* zinc-blende InP, (P_In–P_In) defect complex, charge -2, atom: P with 3 In at 2.52 to 2.53 Å, 2.2 Å from the defect: PBEsol ΔSCF on r²SCAN geometries (remark: such values missed their lab check, which had only other elements; one k-point can split like atoms by about 0.3 eV) core-level P 2p binding-energy shift (relative to the perfect crystal) -0.89 eV